Computed values

Compound & System & Theory & Remark & Result \\
\hline
free-standing ZrO$_2$ slab (parent phase: non-polar orthorhombic Pbcn, orientation: (110), cation layers: 4) & indexing cell 5.0 Å × 5.6 Å × 5.2 Å, H$_2$O uptake of 3 per 39 Å² per side & r²SCAN+rVV10 & not checked against measurements; the Pbcn crystal isn't quite a minimum; it may have no barrier to the lower form; some molecules are loosely bound and turn easily; sensitive to the arrangement of H; only metastable & magnitude of the difference between its faces' vacuum levels 0.00 eV; change in ionisation energy from the bare film (from the bulk band edge, mean of both faces) 0.73 eV \\
vacuum-separated Hf$_{0.5}$Zr$_{0.5}$O$_2$ (111) slab containing 5 cation layers and constructed from the monoclinic structure (space group P21/c) & alternating Hf/Zr layers, coverage of 4 HF per 49 Å² surface cell on each side & LDA on r²SCAN+rVV10 geometries & not checked against measurements; sensitive to the arrangement of H & magnitude of the difference between its faces' vacuum levels 0.05 eV \\
unsupported (001) nanosheet comprising 6 cationic layers of t-HfO$_2$ (P42/nmc) & indexing cell 3.6 Å × 3.6 Å × 5.2 Å, H$_2$O uptake of 4 per 25 Å² per side & r²SCAN on r²SCAN+rVV10 geometries & not checked against measurements; the film left that phase as it relaxed, and what it became depends on the search; some molecules are loosely bound and turn easily; sensitive to the arrangement of H & magnitude of the difference between its faces' vacuum levels 1.27 eV \\
a free-standing (0001) film of 8 cation layers cut from α (corundum, R-3c) Al2O3 & indexed on a 4.8 × 4.8 × 13.0 Å cell, with 1 NH3 taken up on each face per 20 Å² cell & r²SCAN on r²SCAN+rVV10 geometries & not checked against measurements; sensitive to the arrangement of H & magnitude of the difference between its faces' vacuum levels 0.00 eV \\
free-standing TiO$_2$ in the rutile structure (P42/mnm, (110) slab, thickness = 4 cation layers) & 2×1 in-plane cell, uptake of 2 H$_2$O per face per 38 Å² & r²SCAN on r²SCAN+rVV10 geometries & not checked against measurements; sensitive to the arrangement of H & magnitude of the difference between its faces' vacuum levels 0.00 eV \\